amorphous InGaZnO4 (cooled at 3 K/ps), O atom (bonded to 2 In, 1 Ga and 1 Zn; 2.53 Å from the defect) at interstitial H (charge -1; as H on metal; nearest metals Zn at 1.8 Å, In at 1.9 Å, Zn at 2.5 Å, In at 3.4 Å and Zn at 3.5 Å) by r2SCAN (remark: not checked against measurements; a learned potential made the glass; usually not the lowest form at this charge; includes a lasting rearrangement of the glass; without the cell's charged background, about 0.2 eV higher per unit of positive charge; with the core hole its sign may differ) → initial-state O 1s binding-energy shift (relative to its element's mean in the defect-free film) -0.05 eV, initial-state O 1s binding-energy shift (relative to the same atom without the defect) -0.25 eV